Calculated properties

formula & case & functional & remark & result \\
\hline
vacuum-separated Hf$_{0.5}$Zr$_{0.5}$O$_{2}$ (011) slab containing 8 cation planes and constructed from the non-centrosymmetric orthorhombic structure (space group Pca2_1) & polar axis c, Hf and Zr in alternate planes, at +3% biaxial strain, with 1 × (OH⁻ added on the positive face and H⁺ added on the negative face) per 40 Å² cell & r²SCAN+rVV10 & not checked against measurements & polar displacement in the film's middle as a share of the bulk's (along the bulk's direction) 110 %; polar displacement of the cations relative to the anions in the film's middle (in-plane magnitude) 0.197 Å; polar displacement of the cations relative to the anions in the film's middle (toward the positive face) 0.201 Å \\
vacuum-separated HfO$_{2}$ (010) slab containing 6 cation planes and constructed from the non-centrosymmetric orthorhombic structure (space group Pca2_1) & polar axis c, with 1 NH3 taken up on each face per 26 Å² cell & r²SCAN+rVV10 & not checked against measurements & polar displacement in the film's middle as a share of the bulk's (along the bulk's direction) 107 %; polar displacement of the cations relative to the anions in the film's middle (in-plane magnitude) 0.308 Å; polar displacement of the cations relative to the anions in the film's middle (out-of-plane magnitude) 0.000 Å \\